Calculated properties

Compound	Case	Theory	Remark	C_Q(¹⁷O) [MHz]	EFG asymmetry parameter η
InGaZnO4 in a low-density amorphous state at 5.53 g/cm³	O atom (of a hydroxyl; neighbours Zn at 2.02 Å (which has 4 O), Zn at 2.06 Å (4 O), Zn at 2.10 Å (4 O); H at 0.972 Å; 0.97 Å from the defect) at interstitial H (charge -1; as a hydroxyl; nearest metals Zn at 2.4 Å, Zn at 2.5 Å, Zn at 2.6 Å, In at 3.3 Å and Ga at 3.4 Å)	r2SCAN meta-GGA	such values missed their lab check; a learned potential made the glass; it may ionize in a larger cell; metals trap two of the electrons, and in HSE06 such forms are almost never as stable as charge +1; includes a lasting rearrangement of the glass	-6.21	0.41